{"compound": "Sn3Ge", "space_group": "P-4m2", "method": "GFN1-xTB (tight binding)", "cell volume per atom [A^3/atom]": 31}
{"compound": "marcasite-type RuSb2", "space_group": "Pnnm", "system": "(010) surface, 16.7 Å film", "method": "PET-MAD-S 1.6 (machine-learned potential)", "surface energy [J m-2]": 1.3}
{"compound": "HfTaSe4", "space_group": "P2/m", "system": "nanosheet, 4-layer", "method": "DFT (LDA)", "calculated electronic band gap [eV]": 0.0}
{"compound": "GeCrTe3", "space_group": "R-3", "system": "nanosheet, 2-layer", "method": "DFT-HSE06", "net magnetization [μB per atom]": 0.6}
{"compound": "AlN (aluminum nitride)", "space_group": "F-43m", "system": "aluminum-site cadmium, substitution level 1/27", "method": "DFT-PBE", "substitution energy [eV]": 5.9}
{"compound": "MoSeTe", "space_group": "P63mc", "method": "PBE+D3(BJ)", "elastic stiffness constant C13 [GPa]": 15.64, "elastic stiffness constant C33 [GPa]": 72.18, "elastic stiffness constant C44 [GPa]": 27.42, "ν_VRH": 0.191}
{"compound": "ZrCl3 (zirconium trichloride)", "space_group": "P63/mcm", "system": "chlorine-site sulfur, substitution level 1/18", "method": "r²SCAN+D3(BJ)", "lattice parameter a [Å]": 6.332, "unit-cell edge length c [Å]": 6.052, "average distance from the dopant site to its 2 nearest neighbors [Å]": 2.428, "relative change in volume per atom [%]": 0.413}
{"compound": "Sn2Si3C5", "space_group": "P3m1", "system": "carbon-site nitrogen (site 5 of 5), substitution level 1/15", "method": "DFT-PBEsol", "remark": "doubtful: it includes the strain energy of another functional's geometry", "substitution energy [eV]": -0.2}
{"compound": "zinc metagermanate ilmenite", "method": "MACE-MPA-0 (machine-learned potential)", "heat of formation [eV per atom]": -1.7}
{"compound": "InGa2AlAs4", "space_group": "Pm", "system": "neutral gallium on the aluminum site, 32-site supercell", "method": "DFT-PBE", "average displacement of first-nearest-neighbor atoms away from the defect site [Å]": 0.014, "largest atomic shift in the host crystal [Å]": 0.017}
{"compound": "β-PtI2", "space_group": "P21/c", "method": "DFT-PBEsol", "lattice parameter a [Å]": 6.717, "b lattice parameter [Å]": 8.495, "unit-cell edge length c [Å]": 6.854, "theoretical density [g/cm3]": 7.888, "mean nearest-neighbor separation [Å]": 2.595, "angle β between the conventional lattice vectors a and c [deg]": 104.9, "experiment": "density 7.65 g/cm³"}
{"compound": "TiS3 (titanium trisulfide)", "space_group": "P21/m", "method": "MACE-MPA-0+D3(BJ) (machine-learned potential)", "remark": "doubtful", "heat of formation [eV per atom]": -1.1}
{"compound": "GaH3", "space_group": "Fd-3m", "method": "DFT-PBEsol", "heat of formation [eV per atom]": 0.2}
{"compound": "InGa2Al3P6", "space_group": "Pm", "method": "DFT-PBEsol", "lattice parameter a [Å]": 5.515, "b lattice parameter [Å]": 3.907, "unit-cell edge length c [Å]": 11.74}
{"compound": "WMoSe2Te2", "space_group": "Pm", "system": "nanosheet, 3-layer", "method": "DFT-PBEsol", "remark": "doubtful", "ionization energy [eV]": 5.0}
{"compound": "Zn15InS16", "space_group": "P3m1", "method": "DFT-HSE06", "calculated largest energy gap near the Fermi level [eV]": 2.433, "calculated E_LUMO − E_HOMO [eV]": 0.000}
{"compound": "Li6VPO8", "space_group": "Pm", "method": "DFT-PBEsol", "mixing enthalpy with respect to Pmn21 Li3VO4 and Pmn21 Li3PO4 [meV/atom]": 2.516}
{"compound": "Sn2Ge7Si", "space_group": "Cm", "system": "neutral Ge vacancy (site 6 of 7), 30-atom cell", "method": "SCAN", "calculated E_LUMO − E_HOMO [eV]": 0.000}
{"compound": "TiNbGe2(010)", "space_group": "Cmmm", "system": "d_slab = 4.7 Å", "method": "DFT-PBEsol", "mean nearest-neighbor separation [Å]": 2.606, "slab thickness between the outermost nuclei [Å]": 2.321, "shortest nearest-neighbor distance [Å]": 2.590}
{"compound": "Al3Sc4N7", "space_group": "C2/m", "method": "TPSS", "calculated electronic band gap [eV]": 0.7}
{"compound": "ScTaO4 (scandium tantalate)", "space_group": "Cmmm", "method": "SevenNet-0 (machine-learned potential)", "cell volume per atom [A^3/atom]": 12}
{"compound": "Cu4IBr3", "space_group": "P-43m", "method": "PBEsol+U", "directionally averaged hole effective mass (harmonic mean) [m₀]": 0.497}
{"compound": "Pd", "space_group": "Fm-3m", "system": "(001) surface, 21.3 Å film", "method": "WC", "remark": "doubtful: it includes the strain energy of another functional's geometry", "surface energy [J m-2]": 1.9, "experiment": "Pd (fcc, Fm-3m): mean surface energy 2.1 J/m²"}
{"compound": "In2SeS", "space_group": "R3m", "system": "sheet, 2 layers", "method": "DFT (LDA)", "calculated direct band gap [eV]": 1.142}